formula  space group  system  method  remark  result
monoclinic Sr2InNbO6 (strontium indium niobium oxide)  P21/c, monoclinic  (010)-oriented surface, 8.6 Å thin film  PBEsol  -  conduction band minimum below the vacuum level 3.40 eV
orthorhombic FeCoNi6B4 (iron cobalt nickel boride)  Amm2, orthorhombic  -  PBEsol  -  mean interatomic distance between iron and its 15 nearest neighbouring atoms 2.443 Å
(110)-oriented orthorhombic Mn-Fe-Ni compound MnFe2Ni3 surface  Amm2, orthorhombic  7.4 Å thin film  r2SCAN  -  magnetization M 2.05 μB/atom
BaGa2Ge2  I4/mmm  (100) surface, 4.5 Å film  WC  doubtful: it includes the strain energy of another functional's geometry  surface energy per unit area 0.70 J/m2
trigonal NbW3S7Se  P3m1, trigonal  I_Se defect, 1 out of 4  LDA  -  electronic density of states near the Fermi level (within about 0.4 eV) 0.181 states/eV per atom
orthorhombic Sn3ZnO4 (tin zinc oxide)  Amm2, orthorhombic  Ga_Zn defect (site 1 of 2), 1 out of 4  TM  doubtful: the run may have ended in a false, metastable or unconverged electronic or spin state  M_tot per cell 0.029 μB; largest local magnetic moment (spin contribution) 0.008 μB
hexagonal Bi3CuSiSe7  P63, hexagonal  -  r2SCAN  -  V/N 26.5 Å3/atom
rhombohedral NaBa3SrTa3O12  R-3m, rhombohedral  -  MACE-MPA-0 (machine-learned potential)  -  V/N 14.5 Å3/atom